Calculations on Na2SnF6 (space group P-31m) with GGA-PBEsol yield a modulus of rigidity (Hill average) of 22.52 GPa, a modulus of elasticity (Hill average) of 57.40 GPa, a single-crystal elastic constant C11 of 64.95 GPa, a single-crystal elastic constant C12 of 24.88 GPa and a single-crystal elastic constant C13 of 33.89 GPa.
Calculations on Sr2SiO4 (space group P21/m) with rigid-ion Morse (force field) yield a modulus of rigidity (Hill average) of 17.35 GPa, a modulus of elasticity (Hill average) of 46.51 GPa, a Hill-averaged Poisson ratio of 0.341, a polycrystalline longitudinal sound velocity of 4.213 km/s, a transverse acoustic velocity vT in polycrystalline form of 2.072 km/s and a θD^el of 276.7 K.
With PET-MAD-S 1.6 (machine-learned potential), we obtain for Au3VTe4 (space group P-43m) a modulus of rigidity (Hill average) of 11.07 GPa, a modulus of elasticity (Hill average) of 29.85 GPa, a single-crystal elastic constant C11 of 45.83 GPa, a single-crystal elastic constant C12 of 26.48 GPa, a single-crystal elastic constant C44 of 12.10 GPa and a Hill-averaged Poisson ratio of 0.349.
Calculations on Zn2SeTe (space group I-42d) with Stillinger-Weber (force field) yield a modulus of rigidity (Hill average) of 31.98 GPa, a modulus of elasticity (Hill average) of 83.96 GPa, a single-crystal elastic constant C11 of 106.5 GPa, a single-crystal elastic constant C12 of 56.72 GPa, a single-crystal elastic constant C13 of 59.18 GPa and a single-crystal elastic constant C33 of 109.5 GPa.
Calculations on Ga2BNP2 (space group Cm) with MACE-MPA-0 (machine-learned potential) yield a modulus of rigidity (Hill average) of 42.81 GPa, a modulus of elasticity (Hill average) of 109.3 GPa, a Hill-averaged Poisson ratio of 0.276, a Vickers hardness predicted by an empirical model of 6.464 GPa, a polycrystalline longitudinal sound velocity of 5.669 km/s and a transverse acoustic velocity vT in polycrystalline form of 3.151 km/s.
Calculations on SrZrF6 (space group Fm-3m) with r²SCAN yield a modulus of rigidity (Hill average) of 18.76 GPa, a modulus of elasticity (Hill average) of 50.16 GPa and a Hill-averaged Poisson ratio of 0.337.
Calculations on SrLu2S2H4 (space group I4/mmm) with SevenNet-0 (machine-learned potential) yield a modulus of rigidity (Hill average) of 40.88 GPa, a modulus of elasticity (Hill average) of 105.8 GPa, a single-crystal elastic constant C11 of 159.5 GPa, a single-crystal elastic constant C12 of 45.24 GPa, a single-crystal elastic constant C13 of 64.09 GPa and a single-crystal elastic constant C33 of 108.4 GPa.
Calculations on Cs2NbOF5 (space group I4mm) with GGA-PBEsol yield a modulus of rigidity (Hill average) of 4.94 GPa, a modulus of elasticity (Hill average) of 13.25 GPa, a single-crystal elastic constant C11 of 20.95 GPa, a single-crystal elastic constant C12 of 11.61 GPa and a single-crystal elastic constant C13 of 10.08 GPa.
With MACE-MPA-0 (machine-learned potential), we obtain for BaSr2SnO (space group P4/mmm) a modulus of rigidity (Hill average) of 31.17 GPa, a modulus of elasticity (Hill average) of 75.73 GPa, a single-crystal elastic constant C11 of 79.54 GPa, a single-crystal elastic constant C12 of 32.16 GPa, a single-crystal elastic constant C13 of 22.91 GPa and a single-crystal elastic constant C33 of 83.18 GPa.
With MACE-MPA-0 (machine-learned potential), we obtain for ScGaCO (space group P63mc) a modulus of rigidity (Hill average) of 86.02 GPa, a modulus of elasticity (Hill average) of 220.4 GPa, a single-crystal elastic constant C11 of 322.1 GPa, a single-crystal elastic constant C12 of 126.2 GPa, a single-crystal elastic constant C13 of 92.73 GPa and a single-crystal elastic constant C33 of 258.4 GPa.
Calculations on Cd5SeTe4 (space group Imm2) with Stillinger-Weber (force field) yield a modulus of rigidity (Hill average) of 21.51 GPa, a modulus of elasticity (Hill average) of 55.57 GPa, a Hill-averaged Poisson ratio of 0.292, a polycrystalline longitudinal sound velocity of 3.533 km/s, a transverse acoustic velocity vT in polycrystalline form of 1.916 km/s and a θD^el of 199.2 K.
Calculations on Al2PBi (space group I-42d) with PET-MAD-S 1.6 (machine-learned potential) yield a modulus of rigidity (Hill average) of 33.63 GPa, a modulus of elasticity (Hill average) of 84.94 GPa, a single-crystal elastic constant C11 of 91.07 GPa, a single-crystal elastic constant C12 of 44.35 GPa, a single-crystal elastic constant C13 of 44.65 GPa and a single-crystal elastic constant C33 of 88.21 GPa.
Calculations on MgGa2Te2Se2 (space group C2) with SevenNet-0 (machine-learned potential) yield a modulus of rigidity (Hill average) of 11.67 GPa, a modulus of elasticity (Hill average) of 30.60 GPa, a max. Γ phonon freq. (computed cell) of 245.7 1/cm, a mixing energy relative to MgGa2Te4 and MgGa2Se4 in the I-4 structure of 0.094 meV per atom, a Hill-averaged Poisson ratio of 0.311 and a polycrystalline longitudinal sound velocity of 3.018 km/s.
With MACE-MPA-0 (machine-learned potential), we obtain for HgIn2SnI4 (space group C2/m) a modulus of rigidity (Hill average) of 5.34 GPa, a modulus of elasticity (Hill average) of 13.56 GPa, a max. Γ phonon freq. (computed cell) of 99.57 1/cm, a Hill-averaged Poisson ratio of 0.269, a polycrystalline longitudinal sound velocity of 1.775 km/s and a transverse acoustic velocity vT in polycrystalline form of 0.998 km/s.
Calculations on Cs2Ac2SeS3 (space group Pm) with PET-OMat-S (machine-learned potential) yield a modulus of rigidity (Hill average) of 17.74 GPa, a modulus of elasticity (Hill average) of 44.74 GPa, a max. Γ phonon freq. (computed cell) of 221.9 1/cm, a mixing energy relative to CsAcS2 and CsAcSe2 in the R-3m structure of 3.093 meV per atom, a Hill-averaged Poisson ratio of 0.261 and a polycrystalline longitudinal sound velocity of 3.281 km/s.
With GGA-PBEsol, we obtain for RbGaBr2Cl (space group P-1) a modulus of rigidity (Hill average) of 3.22 GPa, a modulus of elasticity (Hill average) of 8.52 GPa, a max. Γ phonon freq. (computed cell) of 337.1 1/cm, a mixing energy relative to RbGaCl3 and RbGaBr3 in the C2/m structure of -0.605 meV per atom, a Hill-averaged Poisson ratio of 0.321 and a polycrystalline longitudinal sound velocity of 1.904 km/s.
Calculations on ZrTi2S2Se4 (space group C2) with r2SCAN+rVV10 yield a modulus of rigidity (Hill average) of 24.88 GPa, a modulus of elasticity (Hill average) of 60.79 GPa and a Hill-averaged Poisson ratio of 0.222.
Calculations on W2TiSi2C5 (space group R3m) with PET-MAD-S 1.6 (machine-learned potential) yield a modulus of rigidity (Hill average) of 96.49 GPa, a modulus of elasticity (Hill average) of 250.5 GPa, a single-crystal elastic constant C11 of 328.9 GPa, a single-crystal elastic constant C12 of 112.6 GPa, a single-crystal elastic constant C13 of 142.4 GPa and a single-crystal elastic constant C33 of 433.4 GPa.
Calculations on BaCuP (space group I41md) with GGA-PBEsol yield a modulus of rigidity (Hill average) of 37.69 GPa, a modulus of elasticity (Hill average) of 94.86 GPa, a single-crystal elastic constant C11 of 112.0 GPa, a single-crystal elastic constant C12 of 40.04 GPa and a single-crystal elastic constant C13 of 38.07 GPa.
With MACE-MPA-0 (machine-learned potential), we obtain for FeCoNi (space group I4mm) a modulus of rigidity (Hill average) of 71.91 GPa, a modulus of elasticity (Hill average) of 189.4 GPa, a single-crystal elastic constant C11 of 299.2 GPa, a single-crystal elastic constant C12 of 70.55 GPa, a single-crystal elastic constant C13 of 141.7 GPa and a single-crystal elastic constant C33 of 251.8 GPa. As measured, FeCoNi (Fm-3m) has a shear modulus of 60 GPa (polycrystal) and a Young's modulus of 162 GPa (polycrystal).
With rVV10, we obtain for TiPt2S2Se4 (space group Cm) a modulus of rigidity (Hill average) of 23.49 GPa, a modulus of elasticity (Hill average) of 59.70 GPa and a Hill-averaged Poisson ratio of 0.271.
With MACE-MPA-0 (machine-learned potential), we obtain for SrIn2Ag3 (space group P6/mmm) a modulus of rigidity (Hill average) of 18.76 GPa, a modulus of elasticity (Hill average) of 49.81 GPa, a single-crystal elastic constant C11 of 70.92 GPa, a single-crystal elastic constant C12 of 32.48 GPa, a single-crystal elastic constant C13 of 35.89 GPa and a single-crystal elastic constant C33 of 85.70 GPa.
With PET-OMAD-S (machine-learned potential), we obtain for B4NP2As (space group Pmm2) a modulus of rigidity (Hill average) of 120.2 GPa, a modulus of elasticity (Hill average) of 293.9 GPa, a Hill-averaged Poisson ratio of 0.223, a Vickers hardness predicted by an empirical model of 18.14 GPa, a polycrystalline longitudinal sound velocity of 9.391 km/s and a transverse acoustic velocity vT in polycrystalline form of 5.607 km/s.
Calculations on Ba2AuAs (space group Fm-3m) with GGA-PBEsol yield a modulus of rigidity (Hill average) of 23.63 GPa, a modulus of elasticity (Hill average) of 59.54 GPa, a single-crystal elastic constant C11 of 78.66 GPa, a single-crystal elastic constant C12 of 22.71 GPa and a single-crystal elastic constant C44 of 21.10 GPa.